crystal & case & functional & remark & energy of the highest filled state with respect to the polar Pca2_1 phase's, with the anions as the alignment reference [eV] & lowest unoccupied level relative to that of the polar Pca21 phase, aligned at the anions [eV] \\
\hline
orthorhombic antipolar HfO$_2$ (space group No. 61, Pbca) containing calcium on 3.12% and tantalum on 6.25% of its cation sites & σ = 0, single SQS configuration, Hf$_{29}$Ta$_2$CaO$_{64}$ & HSE06 on r²SCAN+rVV10 geometries & not checked against measurements & -0.07 & -0.02 \\
HfO$_2$ in the tetragonal P42/nmc structure with Ho replacing 6.25% of the cations, charge-balanced by vacancies on 1.56% of the O sites & σ = 0, single SQS configuration, Hf$_{30}$Ho$_2$O$_{63}$ & HSE06 on r²SCAN+rVV10 geometries & not checked against measurements; 4f levels left out & -0.10 & 1.06 \\